According to r2SCAN, a Zn atom (with a share of the trapped electrons; neighbours O at 1.94, 2.11 and 2.11 Å; nearest metal Ga at 2.46 Å; 4.82 Å from the defect) at interstitial H (charge -1; as a hydroxyl; nearest metals In at 2.3 Å, In at 2.5 Å, Zn at 2.5 Å, In at 2.6 Å and In at 2.8 Å) in In-Ga-Zn oxide (amorphous, 4:2:3 metal atomic ratio) (remark: not checked against measurements; a learned potential made the glass; metals trap two of the electrons, and in HSE06 such forms are almost never as stable as charge +1; without the cell's charged background, about 0.2 eV higher per unit of positive charge; with the core hole its sign may differ) has an initial-state contribution to the Zn 1s binding energy shift from the average over Zn atoms in the defect-free film of 0.99 eV and a ΔE$_B$(Zn 1s, initial state) with respect to the same site in the defect-free cell of 0.50 eV.
According to r2SCAN+rVV10, the band of the antisymmetric N-H stretch of weakly hydrogen-bonded NH2 bonded to Hf and Si (one mode per cell) at the reacting site after the step N-HfCl3* + NH3 → N-HfCl2(NH2)* + HCl (earlier: HfCl4 binds at N-H and loses Cl as HCl) on β-phase Si$_3$N$_4$ (0001) surface with areal densities of 6.0 NH$_2$/nm² and 6.0 NH/nm² (1.5 nm² cell) (remark: such values missed their lab check in r2SCAN+rVV10; the product may have lower forms) has a harmonic frequency of 3583 cm⁻¹ and a ν̃_harm with H replaced by ²H of 2642 cm⁻¹.
At the DD-RSH-CAM level, a tungsten interstitial (W$_{\mathrm{i}}$) in monoclinic As$_2$Se$_3$ (remark: a lower state may be missing; this method missed its lab check on levels) shows a zero-phonon line for electron capture in charge state +1 of 1.16 eV, a d$_{FC}$ (electron capture, initial charge state +1) of 0.16 eV, an average phonon energy for electron capture in charge state +1 of 19 meV, a lower bound on the electron–phonon coupling strength (Huang–Rhys S) for electron capture at defect charge +1 of 8.3, a classical electron capture barrier ΔE$_b$ (initial charge +1) of 1.61 eV and a luminescence peak if a centre of charge +1 captures an electron radiatively of 1.00 eV.
At the r2SCAN+rVV10 level, the reaction H2(g) + CH3* → H* + CH4(g) (exchange with a surface group; the molecule's H atom bonds to the surface group's C atom, and the rest of the molecule stays on the surface) at a surface Ga atom on otherwise uncovered (10$\bar{1}$0) surface of GaN (a neighbouring N bears H, 1.32 nm² cell) shows a d(H–C) at the TS (bond formed) of 1.41 Å, a d(H–H) at the TS (bond cleaved) of 1.03 Å, a transition-state interatomic distance of the Ga–C bond broken in the reaction of 2.15 Å and a lower bound on the magnitude of the imaginary frequency at the transition state of 1027 cm⁻¹.
According to rev-vdW-DF2, the elementary step *SiH$_2$I → *SiHI + *H on the Ni/Si-terminated (010) facet of NiSi in the cell setting with b < a < c (remark: the barrier may be too low, as DFT didn't follow the whole path) has a stretched Si-H bond length in the TS geometry (bond breaking) of 2.13 Å, a ν$_{imag}$ of the transition state (magnitude, slab frozen) of 550 cm⁻¹, a net adsorbate charge at the transition state from Bader analysis of -0.12 e and a ZPE difference between transition state and initial state of -0.08 eV.
At the rev-vdW-DF2 level, adsorbed CO$_2$ on Rh(111) with preadsorbed CO at 6.0 per nm² (1.01 nm² cell) (remark: this method missed its lab check on clean surfaces) shows an energy of adsorption (negative = exothermic) of -0.31 eV and a ΔΔE_ads vs. clean surface (positive = weaker binding) of -0.14 eV.
At the r2SCAN level, an O atom (of a hydroxyl; neighbours Ga at 1.97 Å (which has 5 O), In at 2.15 Å (6 O); H at 0.975 Å; 0.98 Å from the defect) at interstitial H (charge -1; as a hydroxyl; nearest metals Zn at 2.2 Å, Zn at 2.3 Å, Ga at 2.4 Å, In at 2.7 Å and In at 3.0 Å) in amorphous InGaZnO$_4$ (a-InGaZnO$_4$) (remark: such values missed their lab check; a learned potential made the glass; it may ionize in a larger cell; metals trap two of the electrons, and in HSE06 such forms are almost never as stable as charge +1; includes a lasting rearrangement of the glass; the sign means little, as η is near 1) shows a ¹⁷O NMR quadrupolar coupling parameter C_Q of 5.54 MHz and a quadrupolar asymmetry parameter η$_Q$ of 0.88.
At the DD-PBE0 on r2SCAN+rVV10 geometries level, Hf-substituted anatase TiO$_2$ (4 Hf on Ti sites per 8 formula units) (one quasi-random cell, stress-free, space group P21) (remark: not checked against measurements) shows a calculated E$_{gap}$ of 4.04 eV.
At the LC-ωPBE-D3(BJ)/SMD//B3LYP-D4 level, Si–Si bond oxidation by H$_2$O$_2$ in the presence of HF in water (SiH$_2$(SiH$_3$)-SiH$_3$ cluster model of Si) (3 further explicit waters, etchant at 1 mol/L, its parts already together, one-step oxidation) (remark: this method missed its lab check) shows a maximum Gibbs energy rise from the reactants or any minimum to a later transition state at 25 °C of 151.1 kJ mol⁻¹ and a base-10 logarithm of the per-bond Eyring rate in s⁻¹ at 25 °C and a pre-associated etchant concentration of 1 mol L⁻¹ of -13.7.
At the RPBE on r2SCAN geometries level, an extra K atom in amorphous Ti42C17N41 (relaxed from the largest voids, mean over sites) (remark: the same calculation in r2SCAN missed its lab check; a learned potential made the glass; single hops understate the barrier to diffusion) shows a smallest single-jump activation barrier of 0.93 eV and a saddle-point solution energy of the lowest-barrier hop vs. bulk K of 2.47 eV.
According to r2SCAN ΔSCF on r2SCAN+rVV10 geometries, a C atom (bonded to 3 H and Si; one of 3 alike) of gaseous (diethylamino)trimethylsilane (SiMe3(NEt2)) (isolated molecule) has a C 1s BE (vs. E$_{vac}$, one-point calibration to experiment) of 289.56 eV, a C 1s binding energy shift relative to C bonded to 4 H in gas-phase CH$_4$ of -1.28 eV, a ΔBE_initial(C 1s) vs. C bonded to 4 H in CH$_4$(g) of -0.32 eV and a final-state relaxation contribution to the C 1s chemical shift from carbon bonded to 4 hydrogen atoms in the free CH$_4$ molecule of -0.96 eV.
According to ωB97M-V/SMD//B3LYP-D4 with 12 explicit outer waters, aqueous F⁻ association ([Pb(H$_2$O)$_6$]²⁺ + F⁻ = [PbF(H$_2$O)$_3$]⁺ + 3 H$_2$O) (remark: this method missed its lab check; the method's mean absolute error on like measurements is 1.8 log units) has a log₁₀ K$_{bind}$ (25 °C) of 1.5 and a Δ$_r$G° at 25 °C of -8.7 kJ mol⁻¹.
According to rev-vdW-DF2//r2SCAN+rVV10, the reaction As2(g) → As2* (adsorption of a growth species) on clean InP(110) surface (1.47 nm² cell) (remark: not checked against measurements) has an E$_{ads}$ (negative for exothermic adsorption) of -1.16 eV.
According to PBEsol ΔSCF on r2SCAN+rVV10 geometries, a surface Ge atom (bonded to 3 Ge, and to Ru of the adsorbate; 1.2 Å below the adsorbate-free surface's top heavy atom) beside reacted RuO4 (split into O3Ru (on Ge and Si) and O (on Si)) on Si$_{0.5}$Ge$_{0.5}$(100)-(2×1) slab whose dimer atoms each carry one H (coverage 0.82 per nm²) (remark: its lab check passed, but had no case like this; one random arrangement of the alloy; a 3p hole stands in for the 3d one; other products may be lower) has a Ge 3d5/2 core-level binding energy (CLBE, from the surface's pre-adsorption vacuum level, aligned to one measured peak) of 33.96 eV and a Ge 3d5/2 CLS relative to the substrate component of 0.27 eV.
At the transition-state theory on HSE06-D3(BJ)//r2SCAN+rVV10 level, the reaction O-H* + GeH4 → O-GeH3* + H2 on amorphous HfO$_2$ with 6.7 OH per 100 Å² of surface (1.19 nm² cell, gas at 10 Pa) (remark: r2SCAN+rVV10 missed its lab check on sticking probabilities; one patch of a glass that a learned potential made) shows an Arrhenius activation energy at 250 °C, relative to the adsorbed state of 1.55 eV, a log10[k(250 °C)/s⁻¹] for the adsorbed precursor state reacting of -4.6, a log10 of the backward rate constant (s⁻¹) at 250 °C of -0.1 and a log10 of the fraction of impinging molecules that react at 250 °C of -14.6.
At the LC-ωPBE-D3(BJ)/SMD//B3LYP-D4 level, the aqueous oxidation of the Si-H bond of Si(SiH3)(OH)2-H (a cluster model of silicon) by H2O2 (3 further explicit waters, etchant at 1 mol/L, multistep oxidation) (remark: this method missed its lab check) shows a maximum Gibbs energy rise from the reactants or any minimum to a later transition state at 25 °C of 140.8 kJ mol⁻¹ and a log10 of the Eyring rate constant per bond (s⁻¹) at 25 °C and 1 M etchant of -11.9.